harmonic transition-state theory on rev-vdW-DF2 run on the reaction Ru(CH3)* + O* → Ru(CH2)* + OH* on Ru(0001) (remark: this method missed its lab check on barriers) finished: 200 °C forward rate constant per site at unit coverages, log10(k/s⁻¹) = -2.3, 300 °C forward rate constant per site at unit coverages, log10(k/s⁻¹) = 0.1, 400 °C forward rate constant per site at unit coverages, log10(k/s⁻¹) = 1.8, lg(k_rev/s⁻¹) at 300 °C, site-normalised, unit coverages = 6.8